PBEsol ΔSCF on r²SCAN+rVV10 geometries run on hydroxylated anatase TiO₂(001) surface (4.7 terminal OH/nm²), Cl atom (in Cl3Ti; bonded to Ti; one of 2 alike) of the adsorbed product of the step O-H* + TiCl4 → O-TiCl3* + HCl, 0.78 nm⁻² coverage (remark: not checked against measurements; the real surface's full reconstruction is left out; the product may have lower forms) finished: Cl 2p3/2 binding energy shift relative to Cl bonded to Ti in gas-phase TiCl₄ = -2.08 eV
PBEsol + Boltzmann transport with a constant mean free path run on tetragonal Cu₂Sc in I4/mmm, structure optimized with r2SCAN (remark: not checked against measurements) finished: Δρ_⊥/ρ_0 (orbital, averaged over three axes, Bλ = 100 T·nm) = 0.51 %, Δρ_⊥/ρ_0 (orbital, averaged over three axes, Bλ = 1000 T·nm) = 20 %, orbital contribution to the longitudinal magnetoresistance at Bλ = 100 T nm, averaged over x, y and z = 0.24 %, orbital contribution to the longitudinal magnetoresistance at Bλ = 1000 T nm, averaged over x, y and z = 11 %
PBEsol + Boltzmann transport with a constant relaxation time run on orthorhombic PbAu₅K₃ in Imma, geometry optimized at the r²SCAN level, axis convention a < c < b (remark: the same calculation in r2SCAN missed its lab check on Hall coefficients for a constant mean free path; a component's sign depends on the scattering that is assumed; so anisotropic that a polycrystal's value can lie far from the mean) finished: initial slope dρ_H/dB of the ordinary Hall resistivity for B ∥ a at 295 K (negative if electron-like) = -46.1 ×10⁻¹⁰ m³/C, ordinary R_H at 295 K (H ∥ b, low-field limit, negative if electron-like) = 5.39 ×10⁻¹⁰ m³/C, 295 K low-field ordinary Hall coefficient (B along c, electrons negative, holes positive) = -16.3 ×10⁻¹⁰ m³/C, direction-averaged initial slope dρ_H/dB of the ordinary Hall resistivity at 295 K (negative if electron-like) = -19.0 ×10⁻¹⁰ m³/C
PBEsol ΔSCF on HSE06 geometries run on nitrided SiO₂ film on the polar 4H-SiC surfaces, Si atom (bonded to 2 O at 1.61 to 1.66 Å, 1 N at 1.75 Å and 1 Si at 2.45 Å; 1.4 Å from the defect's centre; 1.3 Å into the amorphous SiO2 from the interface at the Si face (0001) of 4H-SiC) at an O vacancy (charge 0; 0.9 Å into the amorphous SiO2 from the interface at the Si face (0001) of 4H-SiC) in a stack (remark: atoms' shifts narrowly missed their lab check; one small model of the interface; the frozen core made Si's shifts 12% too large in test molecules; includes this model's interface dipole) finished: Si 2p core-level shift relative to the mean binding energy inside defect-free 4H-SiC = 1.00 eV, Si 2p ΔBE (initial-state part, ref. mean BE inside 4H-SiC without the defect) = 0.57 eV, total minus initial-state Si 2p core-level shift, both referenced to the mean line inside defect-free 4H-SiC = 0.43 eV
r²SCAN-D4//ωB97X-D3(BJ) run on gas-phase ion-pair formation e⁻ + NHEt → CH2=NH⁺ + CH3⁻ + e⁻, parent molecule: ethylaminyl radical (remark: not checked against measurements) finished: E_th (thermochemical, 0 K) = 10.68 eV
r²SCAN on r²SCAN+rVV10 geometries run on SiO₂ (amorphous, dried, strained and exposed Si, free OH: 1.4/nm²), surface O atom (bonded to H and Si; 0.8 Å below the adsorbate-free surface's top heavy atom) beside reacted hexafluoroacetylacetone (enol) (split into C5HF6O2 (on Si) and H (on O)), 0.69 nm⁻² coverage (remark: one small patch, and a learned potential made the glass; the surface is metastable, as it has a lower form; other products may be lower) finished: O Bader charge (ground state) = -1.49 e, final-state Bader charge of O, including the core-hole charge = -0.90 e
optB88-vdW//rev-vdW-DF2 run on reaction HCl* + O* → OH* + Cl* on Ru/Si-terminated CsCl-type RuSi(110) (remark: not checked against measurements) finished: reaction energy for separately adsorbed reactants and products = -0.79 eV
rev-vdW-DF2 run on CH₂OH on Al-terminated Al₃Ti(110) (remark: this method missed its lab check) finished: formation energy w.r.t. CH₄(g) + H₂O(g) + H₂(g) = 0.98 eV